Simulation summary

When the reaction HfCl4 → HfCl3* + Cl* at a full inhibitor layer of butanethiol (bound by BuSH + OH* → C4H9S* + H2O; 5.2 per nm²) on a-InGaZnO4 slab with 6.9 surface OH per nm² (1.16 nm² cell) is calculated with optB88-vdW//r²SCAN+rVV10 (remark: not checked against measurements; a surface atom is drawn up, over an unknown barrier; in the adsorbed product the ligand only bridges to the surface; one patch of a glass that a learned potential made; the slab has a lower form), the reaction energy with the products still adsorbed, referenced to the separated reactants is -0.18 eV.
We ran rev-vdW-DF2//r²SCAN+rVV10 on the reaction Ru(tmm)(CO)3 → Ru(tmm)(CO)2* + CO (Ru(tmm)(CO)3 = tricarbonyl(trimethylenemethane)ruthenium) at a full inhibitor layer of HCOOH (bound by HCOOH + OH* → CHO2* + H2O; 4.1 per nm²) on amorphous SiO2 with 4.1 OH per nm² (1.45 nm² cell) (remark: not checked against measurements; one patch of a glass that a learned potential made; the slab has a lower form) and found that its reaction energy with the products still adsorbed, referenced to the separated reactants is 1.28 eV.